Calculated properties

compound	symmetry	system	functional	result
(100) ordered InP0.4As0.4Sb0.2 surface	I-4m2, tetragonal	film 8.6 angstroms in thickness	PET-MAD-S 1.6 (machine-learned potential)	surface energy per unit area 0.57 J m-2
GeSi5N8	I-4	neutral Ge-on-Si antisite (site 1 of 2), 28-atom cell, from the pure elements	DFT-PBE	formation enthalpy 2.46 eV